otherwise clean Si(001)-2×1, calculated in a cell of four dimers, reaction H* + H* → H2(g) (recombinative desorption) at the two atoms of one dimer (Si-H and Si-H), 1.18 nm² cell | transition-state theory on r²SCAN+rVV10 (remark: this method missed its lab check on barriers) | log10 of the rate constant in s⁻¹ at 400 °C: -4.5 | log10 of the rate constant in s⁻¹ at 600 °C: -0.4 | log10 of the rate constant in s⁻¹ at 800 °C: 2.2 | log10 of the rate constant in s⁻¹ at 1000 °C: 4.0
clean Si(001)-2×1, with its top three layers of Ge, reaction BH3(g) → BH2* + H* (dissociative adsorption) at the two atoms of one dimer (bare Ge and bare Ge), 2.36 nm² cell | transition-state theory on RPBE//r²SCAN+rVV10 (remark: r2SCAN+rVV10 missed its lab check on barriers) | log10(k/s⁻¹) from the adsorbed state at 400 °C: 11.7 | log10(k/s⁻¹) from the adsorbed state at 600 °C: 12.1 | log10(k/s⁻¹) from the adsorbed state at 800 °C: 12.3 | log10(k/s⁻¹) from the adsorbed state at 1000 °C: 12.4
hydroxylated α-cristobalite SiO₂(101) with 4.9 single silanols per nm², reaction O-Zr(NMe2)3* → O-ZrH(NMe2)2* + MeN=CH2 (β-hydride elimination; following O-H* + Zr(NMe2)4 → O-Zr(NMe2)3* + HNMe2; the grafted Zr is bonded to one O and one OH of the surface), 1.63 nm² cell | transition-state theory on rev-vdW-DF2//r²SCAN+rVV10 (remark: not checked against measurements; the products lie above the transition state) | log10 of the rate constant in s⁻¹ at 100 °C: -7.8 | log10 of the rate constant in s⁻¹ at 200 °C: -3.6 | log10 of the rate constant in s⁻¹ at 300 °C: -0.8 | log10 of the rate constant in s⁻¹ at 400 °C: 1.1